an O vacancy near the interface of monoclinic HfO2(001) on amorphous SiO2, 5.9 Å into the monoclinic HfO2 from interface 2, at a site bonded to 3 Hf | TASK (remark: one site in one model; the same calculation in HSE06 missed its lab check) | +2/+1 transition energy with respect to the valence-band top of monoclinic HfO2 3.46 eV | +1/0 transition energy with respect to the valence-band top of monoclinic HfO2 3.89 eV | 0/-1 transition energy with respect to the valence-band top of monoclinic HfO2 5.11 eV | -1/-2 transition energy with respect to the valence-band top of monoclinic HfO2 5.29 eV